{"formula": "Ca3Ru4Ga4", "sg": "I-43m", "case": "neutral calcium vacancy (V_{Ca}), 33 atoms per supercell, pure elements as reference", "xc": "r2SCAN+SOC", "remark": "doubtful: it includes the strain energy of another functional's geometry", "defect formation enthalpy ΔH_f [eV]": 3.29}